DFT results

At the DD-PBE0 on HSE06 geometries level, the N_{O}-V_{In} complex in monoclinic InGaZnO4 in #10 (Ga and Zn ordered in rows, charge -1, spin 1/2, on the In site with 6 O at a mean 2.19 Å and the O site with 1 Ga and 3 In at a mean 2.15 Å, about C1 symmetry, nucleus: Zn with 4 O at 1.93 to 2.10 Å, 2.92 Å from the atom with the most spin) (remark: this charge is never the stable one; the isotropic part lacks core polarization) shows an isotropic hyperfine coupling constant of ⁶⁷Zn of -1.63 MHz and a ⁶⁷Zn anisotropic hyperfine constant b (A∥ = a + 2b) of 0.33 MHz.